formula & symmetry & functional & result \\
\hline
tetragonal Sc₂Co & I4/mcm & DFT-r2SCAN & electronic density of states near the Fermi level (within about 0.2 eV) 1.107 states/eV per atom \\
tetragonal Ba₃BeN₂O & P4/mmm & DFT-HSE06 & atomic volume 20.5 Å^3/atom \\